Task: estimate the r2SCAN+rVV10 with HSE06 band edges result for P42/nmc Zn3P2(001) on F-43m InP(100).
Answer: valence band offset E<sub>v</sub>(Zn<sub>3</sub>P<sub>2</sub>) − E<sub>v</sub>(InP) 0.47 eV and conduction band offset E<sub>c</sub>(Zn<sub>3</sub>P<sub>2</sub>) − E<sub>c</sub>(InP) 0.26 eV

Q: What does r2SCAN+rVV10 with HSE06 band edges give for a film of hexagonal BeO(10-10) on orthorhombic TcP<sub>3</sub>(100)?
A: The valence band offset E<sub>v</sub>(BeO) − E<sub>v</sub>(TcP<sub>3</sub>) is -3.89 eV and the conduction band offset E<sub>c</sub>(BeO) − E<sub>c</sub>(TcP<sub>3</sub>) is 4.75 eV.